Si(100)-(2×1):H (one H on each dimer atom) with 0.8 H per nm² replaced by F, removal of one surface atom as SiF(g), in-plane supercell area: 1.18 nm2; HSE06//r2SCAN+rVV10 (remark: not checked against measurements; an upper bound); energy required for removal at the least strongly held site found, any ligands being taken from the surface: 6.17 eV
clean Cu(110) surface after uptake of 16.7 H atoms/nm², removal of one surface atom as Cu(g), in-plane supercell area: 0.72 nm2; RPBE//r2SCAN+rVV10 (remark: not checked against measurements; a rebuilt layer, which a real surface needn't reach; an upper bound); energy required for removal at the least strongly held site found, any ligands being taken from the surface: 3.17 eV
Si0.5Ge0.5(100)-(2×1), one H per dimer atom, with 6.5 H per nm² then replaced by Cl, removal of one surface atom as GeCl4(g), in-plane supercell area: 1.23 nm2; r2SCAN+rVV10 (remark: not checked against measurements; an upper bound; one random arrangement of the alloy); energy required for removal at the least strongly held site found, any ligands being taken from the surface: 7.02 eV